compound & symmetry & system & functional & remark & result \\
\hline
ScHfInN & P-6m2 & - & r2SCAN, harmonic & - & min. optical phonon freq. at Γ (DFT-r2SCAN, neg. if imag.) 57 cm⁻¹; highest optical phonon frequency at the Gamma point calculated with r2SCAN without LO/TO splitting 519 cm⁻¹; minimum r2SCAN phonon frequency at cell-doubling zone-boundary points (negative if imaginary) 31 cm⁻¹; frequency of the leading phonon instability in r²SCAN (negative, 0 if no mode is unstable) 0 cm⁻¹; highest frequency in the r²SCAN phonon dispersion 527 cm⁻¹; r²SCAN mean phonon frequency 247 cm⁻¹ \\
SiB$_{2}$S$_{3}$ & Im-3 & - & a learned potential, Reuss's bound at 300 K, on a structure that the potential relaxed and DFT didn't & - & Reuss-averaged bulk modulus B$_{R}$ at 300 K (ML potential) 30.2 GPa \\
Mg3NiO4 & Pm-3m & temperature: 300 & DFT-HSE06 & without scattering by spins & largest principal value of the lattice thermal conductivity tensor at 300 K (HSE06, phonon BTE) 38.77 W m-1 K-1; isotropic average of κ$_{l}$ at 300 K in the absence of isotopic disorder (HSE06 Boltzmann transport calculation) 40.80 W m-1 K-1; κ$_{ph}$(300 K) along a from HSE06 Boltzmann transport calculations 38.77 W m-1 K-1; lattice thermal conductivity κ$_{b}$ at 300 K from HSE06 BTE calculations 38.77 W m-1 K-1; c-axis κ$_{l}$ at T = 300 K obtained by solving the BTE at the HSE06 level 38.77 W m-1 K-1 \\
V6W3Zn & P4/mmm & - & DFT-r2SCAN & - & bulk elastic modulus 195 GPa \\
lead zirconate titanate 50/50 & I4mm & - & DFT-HSE06 & - & computed smallest direct gap 3.87 eV \\
Si$_{15}$As$_{11}$ & P2/m & - & DFT-r2SCAN & - & magnetic moment per atom 0.00 μB per atom \\
Ba$_{2}$Sn$_{3}$O$_{8}$ & C2/m & - & DFT-r2SCAN & - & lattice thermal conductivity along the a axis at 300 K from the Boltzmann transport equation with r2SCAN 5.24 W m-1 K-1; lattice thermal conductivity along the b axis at 300 K (BTE, r2SCAN) 6.52 W m-1 K-1; κ$_{L}$,c(300 K) from DFT (r2SCAN) + phonon BTE 8.01 W m-1 K-1; mean free path above which phonons carry half of the heat at 300 K (Boltzmann transport, r²SCAN) 62.1 nm; isotopically pure average lattice thermal conductivity at 300 K (r2SCAN, BTE) 6.63 W m-1 K-1; 4-phonon to total scattering rate ratio for heat-carrying modes (phonon BTE, r2SCAN, 300 K) 3.3 % \\
V$_{3}$MoN$_{4}$ & P-6m2 & - & DFT-r2SCAN & - & mean atomic volume 8.9 Å3/atom \\
RbNdTe2 & R-3m & temperature: 300 & Boltzmann equation in r2SCAN+rVV10 & - & κ$_{l}$,avg (300 K, phonon BTE, r2SCAN) 2.58 W m-1 K-1; r2SCAN BTE phonon thermal conductivity κ$_{ph}$ in the direction of poorest heat conduction at 300 K 1.95 W m-1 K-1; ratio of κ$_{L}$ in the most conductive direction to that in the least conductive at 300 K (Boltzmann transport, r²SCAN) 1.48; average frequency-normalised phonon broadening at 300 K from r2SCAN including dispersion interactions 1.5 %; fractional contribution of intermode tunnelling to κ$_{ph}$ at T = 300 K from the phonon Boltzmann equation in r2SCAN 2.95 % \\
strontium tellurite & P2$_{1}$/c & temperature: 300 & DFT-r2SCAN & - & 4-phonon to total scattering rate ratio for heat-carrying modes (phonon BTE, r2SCAN, 300 K) 9.2 %; mean free path above which phonons carry half of the heat at 300 K (Boltzmann transport, r²SCAN) 27.5 nm \\
CsRbAl$_{6}$Ge$_{2}$Sb$_{4}$ & Pmn2$_{1}$ & - & DFT-HSE06 & - & mean atomic volume 27.6 Å3/atom \\
(NO)(B$_{2}$F$_{7}$) & P1 & - & r2SCAN+rVV10 & - & density 2.42 g/cm3; energy of cohesion 4.81 eV atom⁻¹ \\
Cd$_{4}$SeS$_{3}$ & P-4m2 & - & r2SCAN+rVV10 & - & magnetic moment per atom 0.00 μB per atom \\
In$_{7}$GaSe$_{8}$ & P6$_{3}$mc & - & DFT-r2SCAN & - & shear modulus 12 GPa; Young's modulus of elasticity 29 GPa \\
Cd$_{3}$ZnSe$_{4}$ & P-43m & temperature: 300 & r2SCAN+rVV10 & - & κ$_{L}$,c(300 K) from DFT (r2SCAN) + phonon BTE 4.86 W m-1 K-1 \\
HfB & R-3m & - & DFT-r2SCAN & - & bulk elastic modulus 179 GPa \\